{"compound": "BaMgAu₂Zn₂ (101̄0) surface", "space_group": "P3̄m1", "system": "3.9 Å thick layer", "method": "r2SCAN meta-GGA", "surface energy [J m⁻²]": 0.98}
{"compound": "Pt₇Pd₂ (0001) surface", "space_group": "P3̄1m", "system": "13.5 Å thick layer", "method": "r2SCAN meta-GGA", "mean distance to the closest neighbouring atom [Å]": 2.760, "separation of the film's two opposite outermost atomic planes [Å]": 11.35, "minimum atomic pair distance r_min [Å]": 2.758}
{"compound": "Mn2Ni4Au2N", "space_group": "I4/mmm", "method": "OFR2", "remark": "not the ground state", "net spin moment [Bohr magnetons per atom]": 0.95}
{"compound": "HfZr3Se6", "space_group": "R3", "method": "SG4", "remark": "doubtful: it includes the strain energy of another functional's geometry", "enthalpy of mixing ΔH_mix from the R3̄ end members Hf₂Se₃ and Zr₂Se₃ [meV per atom]": 0.386}
{"compound": "V₄Ru₄Ir₅ (101) surface", "space_group": "I4/m", "system": "10.5 Å thick layer", "method": "r2SCAN meta-GGA", "mean distance to the closest neighbouring atom [Å]": 2.493, "separation of the film's two opposite outermost atomic planes [Å]": 9.731, "minimum atomic pair distance r_min [Å]": 2.225}
{"compound": "Zr₂Ta₂MoC₅", "space_group": "C2/m", "system": "neutral vacant C site (next to 3 Mo and 3 Zr), cell size N_atoms = 30", "method": "DFT (PBEsol)", "average DOS within approximately ±0.4 eV of the Fermi level [states/eV per atom]": 0.330}
{"compound": "W₂Mo₉", "space_group": "C2/m", "method": "EAM (force field)", "volume [A^3/atom]": 15.7}
{"compound": "Fe2Pt4Ni3", "space_group": "C2/m", "system": "(100) surface, 7.8 Å film", "method": "PET-OMat-S (machine-learned potential)", "surface energy [J m⁻²]": 2.06}
{"compound": "Hf₁₀VSnSb₄", "space_group": "C2", "system": "Ta substituting for Hf (6-fold site), 1 out of 20", "method": "optB86b-vdW", "remark": "doubtful: it includes the strain energy of another functional's geometry", "substitution energy [eV]": 0.47}
{"compound": "In₄Ga₂Te₃Se₃", "space_group": "Cm", "system": "2D sheet, N = 2 layers", "method": "SOGGA", "remark": "doubtful", "electron affinity χ [eV]": 4.21}
{"compound": "Y₂Pt₃CuGe₄", "space_group": "C222", "system": "Ir substituting for Pt (4-fold site), 1 out of 9", "method": "r2SCAN+rVV10", "average DOS within approximately ±0.4 eV of the Fermi level [states/eV per atom]": 0.421}
{"compound": "ScTaO4", "space_group": "Pmn21", "system": "(010) surface, 12.6 Å film", "method": "r2SCAN meta-GGA", "surface energy [J m⁻²]": 0.91}